r²SCAN, of the electrons alone, at long wavelengths run on monoclinic K2NbO3(OH) (space group Pc, no. 7) finished: optical index n = 1.852, birefringence magnitude = 0.222
r²SCAN, of the electrons alone, at long wavelengths run on CaZrF6 (space group P21/m) finished: optical index n = 1.588, birefringence magnitude = 0.051